Computed values

Q: What does DFT-PBEsol give for nitrogen at the oxygen position (site 1 of 4) in CuZnP2O7 (C2, No. 5) (site fraction 1/28)?
A: The substitution energy E_sub is 4.20 eV.

Q: What does DFT-PBEsol give for BaSrPtZn (R3m, No. 160)?
A: The D(E) averaged from about 0.4 eV below to about 0.4 eV above EF is 0.724 states/eV per atom.

Task: estimate the DFT (LDA) result for a (001)-oriented surface of KSbF6 (Fm-3m, No. 225) (13.6 Å thick) (remark: doubtful: it includes the strain energy of another functional's geometry).
Answer: E_surf 0.11 J/m^2

Q: What does DFT-PBEsol give for Pt4CuGa (C2/m) (remark: without LO-TO splitting)?
A: The highest Γ-point phonon frequency is 237 cm^-1.

Q: What does r²SCAN+SOC give for the (100) surface of MoB (I41/amd) (7.8 Å film) (remark: doubtful: it includes the strain energy of another functional's geometry)?
A: The E_surf is 3.81 J/m^2.

Q: What does PET-OMat-S (machine-learned potential) give for a neutral rubidium monovacancy in Rb2ScAgF6 (Fm-3m, No. 225) (30-atom host supercell, chemical potentials taken from the elemental phases)?
A: The formation energy E_f is 4.37 eV.

Task: estimate the DFT-HSE06 result for Fe substituting for Sn in A15 Nb3Sn (Pm-3n) (1 in 8).
Answer: D(E) averaged from about 0.4 eV below to about 0.4 eV above EF 0.785 states/eV per atom, spin polarisation in the vicinity of the Fermi level -18.45 % and total spin moment ms of the cell 2.066 μB

Task: estimate the SevenNet-l3i5 (machine-learned potential) result for Eu2Co3RuSi4 (C222, No. 21).
Answer: average volume per atom 16.0 Å³/atom